* tetragonal Cu2BeGeSe4 (I-4): r2SCAN, with the LDA for the positron positron lifetime in the defect-free lattice 207 ps